Calculated properties

Task: estimate the r2SCAN + SOC result for holes in the valence band of MgNb4O10 (P1) (remark: The undoped crystal's own electrons and holes change the coefficient by 10 μV/K or more up to 10¹⁹ per cm³ at 600 K and up to 10²⁰ at 900 K, and the second set's often at heavier doping and lower temperature too. Those values, of which some even have their sign reversed, hang on the gap, and on giving electrons and holes the same relaxation time. r2SCAN usually makes a gap too narrow. HSE06 gives these bands a gap of 1.26 eV).
Answer: Seebeck coefficient S at T = 300 K and doping concentration 1e+18 cm⁻³ 692 μV/K, Seebeck coefficient S at T = 300 K and doping concentration 1e+19 cm⁻³ 494 μV/K, Seebeck coefficient S at T = 300 K and doping concentration 1e+20 cm⁻³ 299 μV/K and Seebeck coefficient S at T = 300 K and doping concentration 1e+21 cm⁻³ 120 μV/K

Q: What does r2SCAN + SOC give for conduction electrons in ordered Mg0.25Hg0.75Se (P-43m) (remark: The undoped crystal's own electrons and holes change the coefficient by 10 μV/K or more up to 10¹⁸ per cm³ at 600 K and up to 10¹⁹ at 900 K, and the second set's often at heavier doping and lower temperature too. Those values hang on the gap, and on giving electrons and holes the same relaxation time. r2SCAN usually makes a gap too narrow. HSE06 gives these bands a gap of 0.65 eV)?
A: The Seebeck coefficient S at T = 300 K and doping concentration 1e+18 cm⁻³ is -122 μV/K and the Seebeck coefficient S at T = 300 K and doping concentration 1e+19 cm⁻³ is -45 μV/K.

Q: What does HSE06 + SOC give for conduction electrons in Lu3BC3 (Cmcm)?
A: The Seebeck coefficient S at T = 300 K and doping concentration 1e+18 cm⁻³ is 9 μV/K, the Seebeck coefficient S at T = 300 K and doping concentration 1e+19 cm⁻³ is 9 μV/K, the Seebeck coefficient S at T = 300 K and doping concentration 1e+20 cm⁻³ is 9 μV/K and the Seebeck coefficient S at T = 300 K and doping concentration 1e+21 cm⁻³ is -17 μV/K.

Q: What does r2SCAN + SOC give for electrons in BaTi2O5 (C2/m)?
A: The Seebeck coefficient S at T = 300 K and doping concentration 1e+18 cm⁻³ is -502 μV/K, the Seebeck coefficient S at T = 300 K and doping concentration 1e+19 cm⁻³ is -306 μV/K, the Seebeck coefficient S at T = 300 K and doping concentration 1e+20 cm⁻³ is -132 μV/K and the Seebeck coefficient S at T = 300 K and doping concentration 1e+21 cm⁻³ is -36 μV/K.

Task: estimate the HSE06 + SOC result for holes in the valence band of 3R-MoSe2 (R3m).
Answer: Seebeck coefficient S at T = 300 K and doping concentration 1e+18 cm⁻³ 474 μV/K, Seebeck coefficient S at T = 300 K and doping concentration 1e+19 cm⁻³ 279 μV/K, Seebeck coefficient S at T = 300 K and doping concentration 1e+20 cm⁻³ 110 μV/K and Seebeck coefficient S at T = 300 K and doping concentration 1e+21 cm⁻³ 47 μV/K

Task: estimate the HSE06 + SOC result for conduction electrons in Rb2PtC2 (P-3m1).
Answer: Seebeck coefficient S at T = 300 K and doping concentration 1e+18 cm⁻³ -492 μV/K, Seebeck coefficient S at T = 300 K and doping concentration 1e+19 cm⁻³ -296 μV/K, Seebeck coefficient S at T = 300 K and doping concentration 1e+20 cm⁻³ -124 μV/K and Seebeck coefficient S at T = 300 K and doping concentration 1e+21 cm⁻³ -35 μV/K

Task: estimate the HSE06 + SOC result for holes in InOF (Fddd).
Answer: Seebeck coefficient S at T = 300 K and doping concentration 1e+18 cm⁻³ 514 μV/K, Seebeck coefficient S at T = 300 K and doping concentration 1e+19 cm⁻³ 319 μV/K, Seebeck coefficient S at T = 300 K and doping concentration 1e+20 cm⁻³ 147 μV/K and Seebeck coefficient S at T = 300 K and doping concentration 1e+21 cm⁻³ 108 μV/K

Task: estimate the HSE06 + SOC result for holes in the valence band of rutile PtO2.
Answer: Seebeck coefficient S at T = 300 K and doping concentration 1e+18 cm⁻³ 523 μV/K, Seebeck coefficient S at T = 300 K and doping concentration 1e+19 cm⁻³ 327 μV/K, Seebeck coefficient S at T = 300 K and doping concentration 1e+20 cm⁻³ 146 μV/K and Seebeck coefficient S at T = 300 K and doping concentration 1e+21 cm⁻³ 53 μV/K

Q: What does HSE06 + SOC give for holes in the valence band of BaY2F8 (C2/m) (remark: The holes are so heavy that they may hop rather than move in bands, which the calculation assumes)?
A: The Seebeck coefficient S at T = 300 K and doping concentration 1e+18 cm⁻³ is 760 μV/K, the Seebeck coefficient S at T = 300 K and doping concentration 1e+19 cm⁻³ is 562 μV/K, the Seebeck coefficient S at T = 300 K and doping concentration 1e+20 cm⁻³ is 365 μV/K and the Seebeck coefficient S at T = 300 K and doping concentration 1e+21 cm⁻³ is 180 μV/K.

Task: estimate the r2SCAN + SOC result for conduction electrons in RbNaO (P4/nmm).
Answer: Seebeck coefficient S at T = 300 K and doping concentration 1e+18 cm⁻³ -357 μV/K, Seebeck coefficient S at T = 300 K and doping concentration 1e+19 cm⁻³ -171 μV/K and Seebeck coefficient S at T = 300 K and doping concentration 1e+20 cm⁻³ -49 μV/K

Task: estimate the r2SCAN + SOC result for electrons in Ca3Te2S (P-3m1).
Answer: Seebeck coefficient S at T = 300 K and doping concentration 1e+18 cm⁻³ -495 μV/K, Seebeck coefficient S at T = 300 K and doping concentration 1e+19 cm⁻³ -299 μV/K, Seebeck coefficient S at T = 300 K and doping concentration 1e+20 cm⁻³ -124 μV/K and Seebeck coefficient S at T = 300 K and doping concentration 1e+21 cm⁻³ -32 μV/K

Q: What does r2SCAN + SOC give for holes in the valence band of ReTe2 (P-1) (remark: The undoped crystal's own electrons and holes change the coefficient by 10 μV/K or more up to 10¹⁹ per cm³ at 600 K and up to 10²⁰ at 900 K, and the second set's often at heavier doping and lower temperature too. Those values hang on the gap, and on giving electrons and holes the same relaxation time. r2SCAN usually makes a gap too narrow. HSE06 gives these bands a gap of 0.81 eV)?
A: The Seebeck coefficient S at T = 300 K and doping concentration 1e+18 cm⁻³ is 557 μV/K, the Seebeck coefficient S at T = 300 K and doping concentration 1e+19 cm⁻³ is 360 μV/K, the Seebeck coefficient S at T = 300 K and doping concentration 1e+20 cm⁻³ is 174 μV/K and the Seebeck coefficient S at T = 300 K and doping concentration 1e+21 cm⁻³ is 34 μV/K.